Simulation summary

Crystal & Space group & Functional & Remark & Result \\
\hline
Hf$_3$ZrC$_2$S$_2$ & P3m1, No. 156 & MACE-MPA-0 (machine-learned potential) & - & C$_{44}$ 110.0 GPa; VRH Poisson's ratio 0.238; longitudinal sound velocity v$_l$ (polycrystalline) 5.764 km/s; polycrystalline transverse sound velocity 3.380 km/s; Θ$_D$ (elastic) 451.7 K \\
LaIrGe & P$\bar{6}$m2, No. 187 & PET-OMat-S (machine-learned potential) & - & C$_{44}$ 12.39 GPa; VRH Poisson's ratio 0.460 \\
MgCoMn$_3$O$_8$ & P6$_3$mc, No. 186 & SevenNet-l3i5 (machine-learned potential) & not the ground state & C$_{44}$ 38.18 GPa; highest zone-center phonon frequency of the computed cell 639.8 1/cm; ΔE$_{mix}$ vs. P63mc Mg$_2$Mn$_3$O$_8$ and P63mc Co$_2$Mn$_3$O$_8$ -1.099 meV/atom; VRH Poisson's ratio 0.326; longitudinal sound velocity v$_l$ (polycrystalline) 6.593 km/s; polycrystalline transverse sound velocity 3.349 km/s \\
BaBe$_2$PAs & I4mm, No. 107 & GGA-PBEsol & - & C$_{44}$ 43.73 GPa; VRH Poisson's ratio 0.228; longitudinal sound velocity v$_l$ (polycrystalline) 5.174 km/s; polycrystalline transverse sound velocity 3.073 km/s; Θ$_D$ (elastic) 384.7 K \\
MgPtCuIn & F$\bar{4}$3m, No. 216 & HSE & - & C$_{44}$ 70.68 GPa; VRH Poisson's ratio 0.364 \\
Na$_2$Ta$_2$SeS$_3$ & P3m1, No. 156 & PET-OMat-S (machine-learned potential) & - & C$_{44}$ 39.12 GPa; VRH Poisson's ratio 0.258; longitudinal sound velocity v$_l$ (polycrystalline) 4.572 km/s; polycrystalline transverse sound velocity 2.610 km/s; Θ$_D$ (elastic) 325.9 K \\
MgYNi$_2$Ga$_2$ & P$\bar{3}$m1, No. 164 & PET-OMat-S (machine-learned potential) & - & C$_{44}$ 36.59 GPa; VRH Poisson's ratio 0.312; longitudinal sound velocity v$_l$ (polycrystalline) 4.850 km/s; polycrystalline transverse sound velocity 2.534 km/s; Θ$_D$ (elastic) 329.3 K \\
AgLuZn & P-62m & GGA-PBEsol & - & C$_{44}$ 57.19 GPa; VRH Poisson's ratio 0.313; longitudinal sound velocity v$_l$ (polycrystalline) 3.732 km/s; polycrystalline transverse sound velocity 1.947 km/s; Θ$_D$ (elastic) 243.2 K \\
EuSb2O4I & P4/mmm & MACE-MPA-0 (machine-learned potential) & - & C$_{44}$ 17.25 GPa; VRH Poisson's ratio 0.328; longitudinal sound velocity v$_l$ (polycrystalline) 4.179 km/s; polycrystalline transverse sound velocity 2.116 km/s; Θ$_D$ (elastic) 268.3 K \\
KCoTe2 & R3m & LDA & - & C$_{44}$ 22.86 GPa; VRH Poisson's ratio 0.256; longitudinal sound velocity v$_l$ (polycrystalline) 3.876 km/s; polycrystalline transverse sound velocity 2.219 km/s; Θ$_D$ (elastic) 251.0 K \\
TaMnFeSn & F$\bar{4}$3m, No. 216 & HISS & - & C$_{44}$ 175.9 GPa; VRH Poisson's ratio 0.222; longitudinal sound velocity v$_l$ (polycrystalline) 6.187 km/s; polycrystalline transverse sound velocity 3.700 km/s; Θ$_D$ (elastic) 507.9 K \\
VZn3Ga3 & R-3m & PET-MAD-S 1.6 (machine-learned potential) & - & C$_{44}$ 42.81 GPa; VRH Poisson's ratio 0.263; longitudinal sound velocity v$_l$ (polycrystalline) 4.828 km/s; polycrystalline transverse sound velocity 2.736 km/s; Θ$_D$ (elastic) 362.7 K \\
BaGe$_2$Te$_3$ & P$\bar{3}$m1, No. 164 & PET-OMAD-S (machine-learned potential) & - & C$_{44}$ 41.83 GPa; VRH Poisson's ratio 0.255; longitudinal sound velocity v$_l$ (polycrystalline) 3.491 km/s; polycrystalline transverse sound velocity 2.003 km/s; Θ$_D$ (elastic) 211.2 K \\
Mg2BiN & R-3m & PET-OMat-S (machine-learned potential) & - & C$_{44}$ 7.33 GPa; VRH Poisson's ratio 0.328 \\
KYIn$_2$I$_6$ & R3, No. 146 & PET-OMAD-S (machine-learned potential) & - & C$_{44}$ 4.56 GPa; highest zone-center phonon frequency of the computed cell 152.4 1/cm; VRH Poisson's ratio 0.398; longitudinal sound velocity v$_l$ (polycrystalline) 1.903 km/s; polycrystalline transverse sound velocity 0.782 km/s; Θ$_D$ (elastic) 74.54 K \\
NbIr3 & Pm-3m & r²SCAN & - & C$_{44}$ 262.3 GPa; VRH Poisson's ratio 0.236; longitudinal sound velocity v$_l$ (polycrystalline) 5.809 km/s; polycrystalline transverse sound velocity 3.413 km/s; Θ$_D$ (elastic) 458.0 K \\
HfZrRuZn & I4/mmm, No. 139 & HSE & - & C$_{44}$ 80.17 GPa; VRH Poisson's ratio 0.274; longitudinal sound velocity v$_l$ (polycrystalline) 5.036 km/s; polycrystalline transverse sound velocity 2.812 km/s; Θ$_D$ (elastic) 358.0 K \\
Nb$_2$In & I4/mmm, No. 139 & SevenNet-0 (machine-learned potential) & - & C$_{44}$ 46.56 GPa; VRH Poisson's ratio 0.397; longitudinal sound velocity v$_l$ (polycrystalline) 4.354 km/s; polycrystalline transverse sound velocity 1.799 km/s; Θ$_D$ (elastic) 223.9 K \\
YScIn2N4 & R-3m & PET-OMat-S+D3(BJ) (machine-learned potential) & - & C$_{44}$ 75.07 GPa; VRH Poisson's ratio 0.274; longitudinal sound velocity v$_l$ (polycrystalline) 6.565 km/s; polycrystalline transverse sound velocity 3.665 km/s; Θ$_D$ (elastic) 520.3 K \\
ZrTiFe$_2$ & P4/mmm, No. 123 & PET-OMat-S (machine-learned potential) & - & C$_{44}$ 58.15 GPa; VRH Poisson's ratio 0.303; longitudinal sound velocity v$_l$ (polycrystalline) 5.971 km/s; polycrystalline transverse sound velocity 3.176 km/s; Θ$_D$ (elastic) 434.4 K \\
La$_2$CuAl$_3$ & P3m1, No. 156 & MACE-MPA-0 (machine-learned potential) & - & C$_{44}$ 41.04 GPa; VRH Poisson's ratio 0.222; longitudinal sound velocity v$_l$ (polycrystalline) 4.449 km/s; polycrystalline transverse sound velocity 2.659 km/s; Θ$_D$ (elastic) 306.9 K \\
HfRh6Ga & P4/mmm & PET-OMat-S (machine-learned potential) & - & C$_{44}$ 126.7 GPa; VRH Poisson's ratio 0.326; longitudinal sound velocity v$_l$ (polycrystalline) 5.090 km/s; polycrystalline transverse sound velocity 2.586 km/s; Θ$_D$ (elastic) 351.6 K \\
Mg2CdZnO4 & P-42m & SevenNet-0 (machine-learned potential) & - & C$_{44}$ 57.32 GPa; VRH Poisson's ratio 0.354; longitudinal sound velocity v$_l$ (polycrystalline) 5.982 km/s; polycrystalline transverse sound velocity 2.842 km/s; Θ$_D$ (elastic) 400.2 K \\
AgIn3As2Se2 & P-4m2 & GGA-PBEsol & - & C$_{44}$ 24.41 GPa; VRH Poisson's ratio 0.344; longitudinal sound velocity v$_l$ (polycrystalline) 3.754 km/s; polycrystalline transverse sound velocity 1.831 km/s; Θ$_D$ (elastic) 202.2 K \\
BeZnSi$_2$Sb$_4$ & I$\bar{4}$, No. 82 & PET-MAD-S 1.6 (machine-learned potential) & - & C$_{44}$ 44.61 GPa; VRH Poisson's ratio 0.254; longitudinal sound velocity v$_l$ (polycrystalline) 4.617 km/s; polycrystalline transverse sound velocity 2.651 km/s; Θ$_D$ (elastic) 296.0 K \\
HfZr$_2$Al & I4/mmm, No. 139 & PET-MAD-S 1.6 (machine-learned potential) & - & C$_{44}$ 45.54 GPa; VRH Poisson's ratio 0.320; longitudinal sound velocity v$_l$ (polycrystalline) 4.347 km/s; polycrystalline transverse sound velocity 2.238 km/s; Θ$_D$ (elastic) 270.4 K \\
Y$_3$Sc$_2$InN$_6$ & P3m1, No. 156 & PET-OMat-S (machine-learned potential) & - & C$_{44}$ 95.77 GPa; VRH Poisson's ratio 0.232; longitudinal sound velocity v$_l$ (polycrystalline) 7.276 km/s; polycrystalline transverse sound velocity 4.299 km/s; Θ$_D$ (elastic) 597.6 K \\
LiNaAlGaS$_4$ & I$\bar{4}$, No. 82 & PET-OMat-S (machine-learned potential) & - & C$_{44}$ 26.81 GPa; highest zone-center phonon frequency of the computed cell 425.4 1/cm; ΔE$_{mix}$ vs. I$\bar{4}$ LiNaAl$_2$S$_4$ and I$\bar{4}$ LiNaGa$_2$S$_4$ 1.762 meV/atom; VRH Poisson's ratio 0.321; longitudinal sound velocity v$_l$ (polycrystalline) 5.091 km/s; polycrystalline transverse sound velocity 2.616 km/s \\
BeCdSn$_2$As$_4$ & I$\bar{4}$, No. 82 & GGA-PBEsol & - & C$_{44}$ 40.98 GPa; VRH Poisson's ratio 0.279; longitudinal sound velocity v$_l$ (polycrystalline) 4.302 km/s; polycrystalline transverse sound velocity 2.380 km/s; Θ$_D$ (elastic) 270.6 K \\
RbSrBiBr$_6$ & P312, No. 149 & PET-OMAD-S (machine-learned potential) & - & C$_{44}$ 4.14 GPa; VRH Poisson's ratio 0.339; longitudinal sound velocity v$_l$ (polycrystalline) 1.938 km/s; polycrystalline transverse sound velocity 0.956 km/s; Θ$_D$ (elastic) 93.03 K \\
W$_4$GaGeC$_2$ & P$\bar{6}$m2, No. 187 & PET-OMat-S (machine-learned potential) & - & C$_{44}$ 94.17 GPa; VRH Poisson's ratio 0.354; longitudinal sound velocity v$_l$ (polycrystalline) 4.598 km/s; polycrystalline transverse sound velocity 2.185 km/s; Θ$_D$ (elastic) 306.9 K \\
ScAgCuAl & F-43m & HSE & - & C$_{44}$ 57.48 GPa; VRH Poisson's ratio 0.334; longitudinal sound velocity v$_l$ (polycrystalline) 5.004 km/s; polycrystalline transverse sound velocity 2.499 km/s; Θ$_D$ (elastic) 327.9 K \\